First-principles data

Calculations on a complex of Nb at the Hf position and interstitial F in monoclinic HfO2 (charge -2, spin 1, about C1 symmetry, nucleus: Hf with 7 O at 2.07 to 2.23 Å, 3.47 Å from the atom with the most spin) with PBEsol on HSE06 geometries yield a spin-up minus spin-down electron count in the atom's Voronoi cell of 0.011 electrons. With PBEsol on HSE06 geometries, we obtain for a complex of C at the O position and F at the O position in monoclinic ZrO2 [P2_1/c, no. 14] (charge 0, spin 1/2, on the O site with 4 Zr at a mean 2.21 Å and the O site with 3 Zr at a mean 2.09 Å, about C1 symmetry, nucleus: Zr with 5 O at 2.03 to 2.30 Å, 1 C at 2.20 Å and 1 F at 2.35 Å, 2.2 Å from the atom with the most spin) (remark: this charge is never the stable one) a spin-up minus spin-down electron count in the atom's Voronoi cell of 0.038 electrons.